Calculated properties

formula, symmetry, case, method, result
NaVF6, "R-3, No. 148", no spin, r²SCAN+U, ρ_calc 2.74 g/cm³
Tm2TeS2, "Immm, No. 71", -, DFT-PBEsol, ρ_calc 6.32 g/cm³
Be3PN, "Imma, No. 74", -, DFT (r2SCAN), ρ_calc 2.64 g/cm³; energy relative to competing phases 359 meV/atom; cohesive energy per atom 4.33 eV/atom
Cs2VAl2As4, "P42/mcm, No. 132", -, r²SCAN+rVV10, ρ_calc 4.39 g/cm³; cohesive energy per atom 3.57 eV/atom; density of states at the Fermi level 0.125 per eV per atom